Calculated properties

Calculations on orthorhombic NbTa2Si6 in C222 with r²SCAN yield an imaginary part of the dielectric constant due to interband transitions at 0.5 eV of 40, an imaginary part of the dielectric constant due to interband transitions at 0.75 eV of 12, an imaginary part of the dielectric constant due to interband transitions at 1 eV of 9.5, an imaginary part of the dielectric constant due to interband transitions at 1.25 eV of 13, an imaginary part of the dielectric constant due to interband transitions at 1.5 eV of 18 and an imaginary part of the dielectric constant due to interband transitions at 2 eV of 15.
With r²SCAN, we obtain for La3ZnAl2 in P4/mmm an imaginary part of the dielectric constant due to interband transitions at 3 eV of 9.9 and an imaginary part of the dielectric constant due to interband transitions at 5 eV of 4.7.
With r²SCAN, we obtain for hexagonal Pt8LaCaB2 in P6/mmm an imaginary part of the dielectric constant due to interband transitions at 0.5 eV of 52, an imaginary part of the dielectric constant due to interband transitions at 0.75 eV of 33, an imaginary part of the dielectric constant due to interband transitions at 1 eV of 37, an imaginary part of the dielectric constant due to interband transitions at 1.25 eV of 42, an imaginary part of the dielectric constant due to interband transitions at 1.5 eV of 29 and an imaginary part of the dielectric constant due to interband transitions at 2 eV of 24.
Calculations on V2W in Fd-3m with r²SCAN yield an imaginary part of the dielectric constant due to interband transitions at 0.5 eV of 23, an imaginary part of the dielectric constant due to interband transitions at 0.75 eV of 35, an imaginary part of the dielectric constant due to interband transitions at 1 eV of 41, an imaginary part of the dielectric constant due to interband transitions at 1.25 eV of 32, an imaginary part of the dielectric constant due to interband transitions at 1.5 eV of 39 and an imaginary part of the dielectric constant due to interband transitions at 2 eV of 39.
Calculations on Sr2MgAl in P4/mmm with r²SCAN yield an imaginary part of the dielectric constant due to interband transitions at 3 eV of 4.9 and an imaginary part of the dielectric constant due to interband transitions at 5 eV of 2.7.
With r²SCAN, we obtain for tetragonal RuLaAsO in P4/nmm an imaginary part of the dielectric constant due to interband transitions at 3 eV of 10 and an imaginary part of the dielectric constant due to interband transitions at 5 eV of 5.5.
Calculations on cubic AgMgScY in F-43m with r²SCAN yield an imaginary part of the dielectric constant due to interband transitions at 0.5 eV of 43, an imaginary part of the dielectric constant due to interband transitions at 0.75 eV of 26, an imaginary part of the dielectric constant due to interband transitions at 1 eV of 18, an imaginary part of the dielectric constant due to interband transitions at 1.25 eV of 18, an imaginary part of the dielectric constant due to interband transitions at 1.5 eV of 15 and an imaginary part of the dielectric constant due to interband transitions at 2 eV of 8.7.
Calculations on monoclinic ZrLa2CaAs4 in P2/m with r²SCAN+rVV10 yield an imaginary part of the dielectric constant due to interband transitions at 3 eV of 9.5 and an imaginary part of the dielectric constant due to interband transitions at 5 eV of 8.1.
With r²SCAN, we obtain for Sr2Y2Si2O in I4/mmm an imaginary part of the dielectric constant due to interband transitions at 0.5 eV of 15, an imaginary part of the dielectric constant due to interband transitions at 0.75 eV of 10, an imaginary part of the dielectric constant due to interband transitions at 1 eV of 11, an imaginary part of the dielectric constant due to interband transitions at 1.25 eV of 11, an imaginary part of the dielectric constant due to interband transitions at 1.5 eV of 11 and an imaginary part of the dielectric constant due to interband transitions at 2 eV of 9.5.
Calculations on hexagonal Au3La5 in P63/mcm with r²SCAN yield an imaginary part of the dielectric constant due to interband transitions at 3 eV of 5.9 and an imaginary part of the dielectric constant due to interband transitions at 5 eV of 5.7.
With r²SCAN, we obtain for orthorhombic Ga2Ag9Ba3 in Immm an imaginary part of the dielectric constant due to interband transitions at 3 eV of 5.1 and an imaginary part of the dielectric constant due to interband transitions at 5 eV of 4.3.
Calculations on tetragonal InNd2Ge2 in P4/mbm with r²SCAN yield an imaginary part of the dielectric constant due to interband transitions at 3 eV of 19 and an imaginary part of the dielectric constant due to interband transitions at 5 eV of 8.1.
Calculations on hexagonal Sn3PdRh5 in P63/mcm with r²SCAN yield an imaginary part of the dielectric constant due to interband transitions at 3 eV of 12 and an imaginary part of the dielectric constant due to interband transitions at 5 eV of 8.9.
Calculations on monoclinic AlGa2Cu in P21/m with r²SCAN yield an imaginary part of the dielectric constant due to interband transitions at 3 eV of 16 and an imaginary part of the dielectric constant due to interband transitions at 5 eV of 4.6.
Calculations on YbNiC2 in Amm2 with r²SCAN yield an imaginary part of the dielectric constant due to interband transitions at 0.5 eV of 7.6, an imaginary part of the dielectric constant due to interband transitions at 0.75 eV of 9.3, an imaginary part of the dielectric constant due to interband transitions at 1 eV of 8.3, an imaginary part of the dielectric constant due to interband transitions at 1.25 eV of 8.7, an imaginary part of the dielectric constant due to interband transitions at 1.5 eV of 9.7 and an imaginary part of the dielectric constant due to interband transitions at 2 eV of 11.
Calculations on hexagonal ordered Ba0.5Ca0.5Sn3 in P-6m2 with r²SCAN yield an imaginary part of the dielectric constant due to interband transitions at 3 eV of 16 and an imaginary part of the dielectric constant due to interband transitions at 5 eV of 5.6.
With r²SCAN+rVV10, we obtain for orthorhombic platinum ditelluride in Cmcm an imaginary part of the dielectric constant due to interband transitions at 3 eV of 11 and an imaginary part of the dielectric constant due to interband transitions at 5 eV of 7.5.
With r²SCAN, we obtain for Ca4Pt3Ag in Pmm2 an imaginary part of the dielectric constant due to interband transitions at 3 eV of 10 and an imaginary part of the dielectric constant due to interband transitions at 5 eV of 4.8.
With r²SCAN, we obtain for hexagonal Zn6La2Ge3 in P-62m an imaginary part of the dielectric constant due to interband transitions at 0.5 eV of 10, an imaginary part of the dielectric constant due to interband transitions at 0.75 eV of 23, an imaginary part of the dielectric constant due to interband transitions at 1 eV of 25, an imaginary part of the dielectric constant due to interband transitions at 1.25 eV of 28, an imaginary part of the dielectric constant due to interband transitions at 1.5 eV of 30 and an imaginary part of the dielectric constant due to interband transitions at 2 eV of 37.
Calculations on cubic InPtPdZr in F-43m with r²SCAN yield an imaginary part of the dielectric constant due to interband transitions at 0.5 eV of 47, an imaginary part of the dielectric constant due to interband transitions at 0.75 eV of 55, an imaginary part of the dielectric constant due to interband transitions at 1 eV of 40, an imaginary part of the dielectric constant due to interband transitions at 1.25 eV of 19, an imaginary part of the dielectric constant due to interband transitions at 1.5 eV of 11 and an imaginary part of the dielectric constant due to interband transitions at 2 eV of 11.
Calculations on monoclinic Ag2Mg3Sr4 in C2/m with r²SCAN yield an imaginary part of the dielectric constant due to interband transitions at 0.5 eV of 80, an imaginary part of the dielectric constant due to interband transitions at 0.75 eV of 53, an imaginary part of the dielectric constant due to interband transitions at 1 eV of 31, an imaginary part of the dielectric constant due to interband transitions at 1.25 eV of 20, an imaginary part of the dielectric constant due to interband transitions at 1.5 eV of 13 and an imaginary part of the dielectric constant due to interband transitions at 2 eV of 7.6.
With r²SCAN, we obtain for SrRhIrSn2 in P4/nmm an imaginary part of the dielectric constant due to interband transitions at 3 eV of 8.2 and an imaginary part of the dielectric constant due to interband transitions at 5 eV of 6.0.
Calculations on monoclinic BiLa3NSe in P21/m with r²SCAN+rVV10 yield an imaginary part of the dielectric constant due to interband transitions at 3 eV of 6.9 and an imaginary part of the dielectric constant due to interband transitions at 5 eV of 7.9.
Calculations on Th2AlSi2 in Immm with r²SCAN yield an imaginary part of the dielectric constant due to interband transitions at 3 eV of 17 and an imaginary part of the dielectric constant due to interband transitions at 5 eV of 8.5.